Simulation summary

Crystal  Case  Functional  Remark  Isotropic hyperfine parameter a for In-115 [MHz]  ¹¹⁵In HFCC (smallest-magnitude principal component) [MHz]  Intermediate-magnitude principal value of the ¹¹⁵In hyperfine tensor [MHz]  Principal hyperfine parameter Aii of ¹¹⁵In (largest in magnitude) [MHz]
amorphous InGaZnO4 with a low mass density of 5.53 g cm⁻³  In atom (neighbours O at 2.08, 2.13, 2.14, 2.41 and 2.58 Å; nearest metal Ga at 3.10 Å; 1.93 Å from the defect) with the most spin in its sphere at an O vacancy holding one H (charge 0; as H on metal; the missing O was bonded to 3 In and 1 Ga; nearest metals In at 1.9 Å, Zn at 2.1 Å, In at 2.3 Å, Ga at 3.0 Å and Ga at 3.5 Å)  LAK on r2SCAN geometries  not checked against measurements; a learned potential made the glass; the isotropic part lacks core polarization; this form is never the stable one in HSE06  3849  3773  3780  3993